Computed values

compound & symmetry & theory & enthalpy of formation [eV per atom] \\
\hline
La2Ru2Si2C & C2/m & r²SCAN & -0.78 \\
PbMgHg$_{2}$F$_{8}$ & P2/m & r²SCAN & -2.34 \\
La$_{8}$Co$_{2}$Ag$_{3}$ & C2/m & r²SCAN & -0.06 \\
CdOH & C2/m & r²SCAN+rVV10 & -0.92 \\
Zr$_{4}$AgIn & Cmmm & r²SCAN & -0.17 \\
Fr2PS5 & P-1 & r²SCAN+rVV10 & -0.88 \\
EuRh$_{3}$B$_{2}$ & P6/mmm & r²SCAN & -0.68 \\
AgMn$_{6}$(P$_{3}$O$_{10}$)(P$_{2}$O$_{7}$)$_{2}$ & P2$_{1}$/m & r²SCAN+U & -2.38 \\